Computed values

- Hg2Zn2SeTe3(11-20) slab (P3m1, No. 156), t_film = 4.4 Å: WC ionization potential 5.44 eV
- CdZn2SeTe2(100) slab (I-4m2, No. 119), t_film = 4.3 Å: HSE ionization potential 5.76 eV
- CsCdInP2(100) slab (C2/m, No. 12), t_film = 13.7 Å: TASK ionization potential 3.50 eV
- MgMn2F6(10-11) slab (R-3, No. 148), t_film = 9.2 Å: r2SCAN+rVV10 ionization potential 5.97 eV
- Cd2OTe(110) slab (I-42d, No. 122), t_film = 8.2 Å: r²SCAN ionization potential 5.38 eV
- KGaPo2(101) slab (I4/mcm, No. 140), t_film = 5.5 Å: WC ionization potential 4.08 eV
- HgSbP(11-20) slab (P3m1, No. 156), t_film = 3.8 Å: HSE ionization potential 4.93 eV
- CdGaNO (Pca21), (100) surface, 11.6 Å film: HSE ionization potential 5.93 eV